DFT results

r2SCAN+rVV10 gives Ti(CO3)2 (P21/c) a formation energy of -2.02 eV per atom.
r2SCAN+rVV10 predicts that Li$_{24}$O$_{29}$Zr$_6$ (Cm) has a formation energy of -2.44 eV per atom.
r²SCAN predicts that Cu$_5$GaO$_4$ (copper gallium oxide) (P-1) has a formation energy of -0.87 eV per atom.
r2SCAN+rVV10 gives Rb3SmSb2 (Pccm, No. 49) a formation energy of -0.78 eV per atom.